C in Fd-3m, Cl on C's site, charge -1, spin 1, about C2v symmetry, nucleus: C with 4 C at 1.53 to 1.54 Å, 3.72 Å from the atom with the most spin, mean of 4 alike by HSE06 hybrid DFT -> ¹³C isotropic hyperfine parameter a$_{iso}$ 7.69 MHz, b(¹³C) (where A∥ = a + 2b) 0.59 MHz, spin-up minus spin-down electron count in the atom's Voronoi cell 0.010 electrons, s-projected spin magnetization within the atom's PAW sphere 0.002 electrons, PAW-sphere p spin population of the atom 0.005 electrons